Calculations on MgMoO4 (Cmcm, #63) with DFT (r2SCAN) (remark: without LO-TO splitting) yield a highest zone-center phonon frequency of 971 cm⁻¹.
With r2SCAN+rVV10, we obtain for Sc(N3)Cl2 (P-1, #2) a lowest optical vibration of 94 cm⁻¹, a highest vibration at Γ, with the longitudinal shift of 2321 cm⁻¹, a total width of the hyperbolic ranges of 359 cm⁻¹ and a lowest polar vibration of 123 cm⁻¹.